{"compound": "tetragonal SrCr₂C₂", "space_group": "I4/mmm", "system": "+1% (001) biaxial strain", "method": "r2SCAN", "remark": "without LO-TO splitting", "highest phonon wavenumber at q = 0 (without LO–TO splitting) [cm-1]": 565}